When carbon on a lattice site next to platinum on a lattice site (C_Si–Pt_Si) in Si (charge -1, spin 1/2, about Cs symmetry, nucleus: Si with 3 Si at 2.37 Å and 1 Pt at 2.40 Å, 2.4 Å from the atom with the most spin) is calculated with r2SCAN on HSE06 geometries, the integrated spin magnetization in the atom's Voronoi volume is 0.184 electrons.
When the gas-phase dissociative ionization e⁻ + RhCp(CO)(PMe3) → RhCp(CO)⁺ + PMe3 + 2 e⁻ is calculated with ωB97M-V//ωB97X-D3(BJ) (remark: not checked against measurements), the thermochemical threshold Eth(0 K) is 9.21 eV.
When the reaction Co(tmeda)Cl2* → Co(CH3N(CH2)CH2CH2N(CH3)CH3)Cl2* + H* on Co/Si-terminated CoSi(100) (tmeda: tetramethylethylenediamine) is calculated with harmonic transition-state theory on r2SCAN+rVV10//rev-vdW-DF2 (remark: the same calculation in rev-vdW-DF2 missed its lab check on barriers; the barrier may be far too high, as the path may not begin at the reactant's lowest pose; the slab's lower magnetic state isn't used), the log10 of the site-normalized backward rate constant in s⁻¹ at unit coverages, 300 °C is 6.5 and the log₁₀ of the surface reaction probability per collision from the gas phase at 300 °C is 0.0.
When gold replacing zinc (Au_Zn) in ZnO (zinc oxide) (charge +2, spin 1/2, about Cs symmetry, nucleus: O with 3 Zn at 1.95 to 2.06 Å and 1 Au at 2.01 Å, 3.48 Å from the atom with the most spin, mean of 2 alike) is calculated with HSE06, the smallest-magnitude principal value of the ¹⁷O hyperfine tensor is 4.23 MHz, the ¹⁷O principal hyperfine coupling constant (middle by magnitude) is 6.48 MHz, the ¹⁷O A-tensor eigenvalue of largest magnitude is -22.8 MHz and the core-polarization contribution to the ¹⁷O isotropic hyperfine coupling constant is 6.87 MHz.
When a Zn atom (bonded to 4 O; 3.80 Å from the defect) at an O vacancy holding two H (charge +2; as one H on metal and a hydroxyl; the missing O was bonded to 1 In, 2 Ga and 1 Zn; nearest metals Ga at 1.7 Å, Ga at 2.2 Å, In at 2.4 Å, Zn at 2.5 Å and Zn at 3.6 Å) in amorphous InGaZnO_x (In/Ga/Zn molar ratio 1/2/1) is calculated with HSE06 on r2SCAN geometries (remark: such values missed their lab check; a learned potential made the glass; the sign means little, as η is near 1), the zinc-67 quadrupolar coupling C_Q is 17.0 MHz.
When niobium replacing indium (Nb_In) in InP (indium phosphide) is calculated with DD-RSH-CAM, the emission FWHM at 300 K for electron capture in charge state +1 is 0.22 eV.
We ran RPBE on rescaled r2SCAN geometries on the W-N pair (W on Cu's site and interstitial N) in Cu [Fm-3m] (108-site supercell, 4.10 Å apart, sharing 1 host neighbour, N beside 6 Cu) (remark: not checked against measurements) and found that its E_bind (> 0 attractive, < 0 repulsive) is 0.064 eV.
We ran HSE06 on carbon replacing oxygen (C_O) in sapphire (Al₂O₃) (charge +3, spin 1/2, about C1 symmetry, nucleus: C with 2 O at 1.41 to 1.43 Å and 2 Al at 2.16 to 2.18 Å, part of the defect and with the most spin) and found that its A(¹³C) principal value (smallest in magnitude) is 43.7 MHz, its principal ¹³C hyperfine coupling constant of intermediate magnitude is 47.1 MHz, its ¹³C hyperfine tensor eigenvalue with the largest absolute value is 261 MHz and its part of the ¹³C hyperfine constant a_iso due to core-electron spin polarization is -80.9 MHz.
When the decomposition of surface-bound SiH₂N(CH₃)₂ to surface-bound N(CH₃)₂ and SiH₂ on silicon-terminated tetragonal MoSi₂(112) is calculated with harmonic transition-state theory on rev-vdW-DF2 (remark: this method missed its lab check on barriers), the log10 kf(200 °C) in s⁻¹ is 8.5, the log10 kf(300 °C) in s⁻¹ is 9.3, the log10 kf(400 °C) in s⁻¹ is 9.9 and the log10 of the site-normalized backward rate constant in s⁻¹ at unit coverages, 300 °C is 8.4.
We ran HSE06 on an interstitially incorporated O₂ molecule in amorphous InGaZnO₄ prepared by melt quenching at 3 K/ps (site: beside a void, form at q = 0: triplet O₂, metal bonds: none on either O) (remark: a learned potential made the glass; not checked against measurements, and a related check on crystals missed; one site in one model) and found that its E_CBM - E(0/2-) is 0.55 eV, its E_CBM - E(0/1-) is 0.71 eV and its E_CBM - E(1-/2-) is 0.39 eV.
We ran TASK on interstitial O near the interfaces of HfO₂ over SiO₂ on Si(110) (0.7 Å into the amorphous SiO2 from interface 3, the second interface of SiO2 with HfO2, bonded to 1 Hf + 1 O at charge 0, bonded to 3 Hf at charge -2) (remark: one site in one model; one charge is only metastable; a lower state of another sort isn't counted; the same calculation in HSE06 missed its lab check) and found that its (0/-1) charge transition level above the Si VBM is -1.90 eV.
We ran PBEsol on the (411) surface of Mo [Im3̄m] (stepped surface with (211) terraces, unreconstructed) (remark: not checked against measurements) and found that its specific surface energy is 3.48 J m-2. Experiment gives Mo (Im-3m) a mean surface energy of 2.6 J/m².
When the aqueous reaction Si(OH)2(CH3)(OSiH3) + H2O → CH4 + Si(OH)3(OSiH3) (undissociated molecules at 1 mol/L in pure water, no explicit solvent) is calculated with r2SCAN-D4/SMD//B3LYP-D4 (remark: checked against only a few measurements), the reaction Gibbs energy ΔrG at 25 °C is -103.5 kJ mol⁻¹.
We ran HSE06+rVV10 on r2SCAN+rVV10 geometries on Pd adatom on free-standing single-layer 1T-PtSe₂ with a V_Pt monovacancy (landing site when arriving from above, periodic 47-atom sheet) and found that its top filled electronic level, measured from the vacuum level on the side where the atom sits is -5.43 eV and its absolute LUMO level on the vacuum scale, atom side is -4.48 eV.
When SiClF₂(ads) → SiClF(ads) + F(ads) on Si-terminated tetragonal WSi₂(112) is calculated with harmonic transition-state theory on RPBE//rev-vdW-DF2 (remark: the surface itself rearranges), the log10 kf(200 °C) in s⁻¹ is 5.6, the log10 kf(300 °C) in s⁻¹ is 6.8, the log10 kf(400 °C) in s⁻¹ is 7.6 and the log10 of the site-normalized backward rate constant in s⁻¹ at unit coverages, 300 °C is 7.0.
When gaseous RuCl(OH) (name: chloro(hydroxo)ruthenium) is calculated with ωB97M-V without VV10//ωB97X-D3(BJ) (remark: not checked against measurements), the electronic contribution to the mean static polarizability is 8.26 Å³.
When the gas-phase dissociative ionization e⁻ + Ru(acac)2(CO)2 → Ru(acac)2(CO) + CO⁺ + 2 e⁻ (acac: acetylacetonato) is calculated with ωB97M-V//ωB97X-D3(BJ) (remark: not checked against measurements), the thermochemical threshold Eth(0 K) is 15.81 eV.
We ran PBE0-D3(BJ) on gaseous TiCp2(OH)2 and found that its dipole moment μ is 1.36 D, its orbital energy of the HOMO is -6.46 eV, its calculated ΔE_HOMO-LUMO is 5.48 eV, its zero-point vibrational correction is 519.2 kJ mol⁻¹, its S° at T = 298 K is 448 J/(mol K) and its harmonic wavenumber of the strongest infrared band is 826 1/cm.
We ran LDA on antipolar Pbca-ZrO₂ with 6.25% of the host cations replaced by gadolinium and 1.56% of the oxygen sites left vacant to compensate (+2% biaxial strain relative to the polar phase's (111) plane, lowest-energy orientation for this phase, one Zr₃₀Gd₂O₆₃ SQS cell) (remark: not checked against measurements) and found that its relative energy (polar Pca2_1 film = 0) is -6.7 meV per formula unit.
We ran CCSD(T)//ωB97M-V on the gas-phase reaction SeHCl → Se + HCl (remark: not checked against measurements; the products need a change of spin) and found that its HTS − H_reactants at 298 K, single step is 194.9 kJ mol⁻¹.
We ran DD-PBE0 on a single water molecule incorporated molecularly or as two hydroxyl groups in amorphous indium gallium zinc oxide (In:Ga:Zn = 1:1:4) (sites beside voids, averaged) (remark: a learned potential made the glass; not checked against measurements, and a related check on crystals missed) and found that its E_2OH − E_molecule is -0.70 eV.
When SiHCl₂ adsorbed on the Si-terminated TaSi₂(101̄2) surface is calculated with rev-vdW-DF2 (remark: this method missed its lab check; some starts fell apart, so it may be short-lived), the ΔE_form with HCl, SiH₄ and H₂ gases as the energy reference is -2.46 eV.
We ran transition-state theory on r2SCAN+rVV10 on a single Al adatom on Al(111) (remark: this method missed its lab check on barriers; only a scale, as the barrier is under 3 kT) and found that its single-path hopping rate in the most favourable direction at 25 °C is 5.3e+11 s⁻¹, its single-path hopping rate in the most favourable direction at 100 °C is 7.7e+11 s⁻¹, its single-path hopping rate in the most favourable direction at 250 °C is 1.2e+12 s⁻¹ and its single-path hopping rate in the most favourable direction at 400 °C is 1.5e+12 s⁻¹.
When the surface reaction AlH(CH₂CHCH₂)_ads → AlH_ads + CH₂CHCH₂_ads at the Al/Co-terminated (110) surface of CoAl is calculated with RPBE//rev-vdW-DF2 (remark: this method puts whole depositions too far uphill), the reaction energy with each species adsorbed separately is -0.18 eV.
We ran r2SCAN+rVV10 on an F atom (bonded to C; one of 3 alike) of gaseous trifluoroacetylacetone (enol) (Htfac) (in the isolated-molecule limit) and found that its F-C bond distance is 1.34 Å.
We ran CCSD(T)//ωB97X-D3(BJ) on the gas-phase dissociative electron attachment e⁻ + SbOCl → SbO + Cl⁻ (remark: not checked against measurements) and found that its thermochemical threshold Eth(0 K) is -0.15 eV.
We ran CCSD(T)//PBE0-D3(BJ) on the gas-phase reaction NHI2 → NHI + I (remark: not checked against measurements) and found that its BDE at 298 K is 135.6 kJ mol⁻¹.
We ran PBEsol on a 4-atom palladium cluster on the bare (001) face of β-Mo₂N (most stable flat-lying geometry) and found that its minimum Pd–Pd distance within the cluster is 2.74 Å, its min. distance to a surface nitrogen atom is 2.08 Å, its Q_Bader of the cluster is -1.58 e, its net spin magnetisation of the cluster by Hirshfeld partitioning is 0.0 μB and its binding energy of the cluster to the surface, relative to the free cluster in the same frozen geometry (positive if bound) is 13.56 eV.
When a Si atom (bonded to 2 O at 1.62 to 1.76 Å and 2 W at 2.36 to 2.85 Å; 1.9 Å into the amorphous SiO2 from the electrode's outer plane) in a stack of amorphous SiO2 between W(110) electrodes with 1.8 more O per nm² is calculated with PBEsol ΔSCF on r2SCAN geometries (remark: atoms' shifts narrowly missed their lab check; one small model of the interface; the stack has a lower, rebuilt form; the shift's zero is unsure by a few tenths of an eV; the frozen core made Si's shifts 12% too large in test molecules), the Si 2p XPS chemical shift referenced to the average binding energy of amorphous SiO₂ sites 3 to 5.5 Å from the metal is -2.31 eV, the initial-state Si 2p core-level BE shift (zero at the mean line 3–5.5 Å from the metal in amorphous SiO₂) is -0.76 eV and the final-state term of ΔEB(Si 2p) relative to the mean line 3–5.5 Å from the metal in a-SiO₂ is -1.55 eV.
When a Pbcn-phase HfO₂ supercell with 12.5 Y and 6.25 Ge substituents per 100 cation sites and 3.12 charge-compensating vacancies per 100 O sites (σ = 0, single SQS configuration, Hf₂₆Y₄Ge₂O₆₂) is calculated with r2SCAN+rVV10, the crystal volume per cation-sublattice site is 36.43 Å³.
We ran PBEsol on r2SCAN+rVV10 geometries on an IrAl(110)/FE-ZrO₂(001) (Pca2_1)/IrAl(110) junction at zero bias (short circuit) (thickness 8 cation planes, CsCl-structured IrAl strained in plane to the ferroelectric, atomically sharp interfaces, monodomain, polarization with respect to the cubic fluorite phase) (remark: the same calculation in HSE06 missed its lab check; sensitive to the k-mesh) and found that its EC − EF at the interface that the polarisation points away from is 1.65 eV, its electron barrier height for polarization directed toward the interface is 1.76 eV, its hole Schottky barrier height with polarization pointing away from the interface is 2.21 eV and its p-type Schottky barrier with polarisation pointing towards the interface is 2.09 eV.
When N on O's site in amorphous In-Ga-Zn oxide (In:Ga:Zn = 3:1:1) (at an O site originally bonded to Ga at 1.83 Å, In at 2.07 Å, In at 2.20 Å, Fermi level at the conduction band minimum, against ½N2 and ½O2) is calculated with HSE06 (remark: a learned potential made the glass; not checked against measurements, and a related check on crystals missed; one site in one model), the E_f (q = +1) is 5.11 eV and the E_f (q = -1) is 4.32 eV.